ZrNbGaC in P-6m2 / GGA-PBEsol / lowest q = 0 optical phonon frequency ν_opt (minus sign if imaginary): 76.69 1/cm
VCrMo2C2N2 in P-3m1 / MACE-MPA-0 (machine-learned potential) / lowest q = 0 optical phonon frequency ν_opt (minus sign if imaginary): 62.74 1/cm